Within r2SCAN, an O atom (bonded to 1 In, 1 Ga and 2 Zn; 3.06 Å from the defect) at an O vacancy (charge 0; the missing O was bonded to 1 Ga and 2 Zn; nearest metals Ga at 1.5 Å, Zn at 1.5 Å, Zn at 2.2 Å, Ga at 3.2 Å and Ga at 3.6 Å) in amorphous InGaZnO4 (remark: not checked against measurements; a learned potential made the glass; with the core hole its sign may differ) is found to have an O 1s XPS binding energy shift (initial-state approximation) referenced to the mean of all O sites in the defect-free film of -0.14 eV and a ΔEB(O 1s, initial state) with respect to the same site in the defect-free cell of -0.14 eV.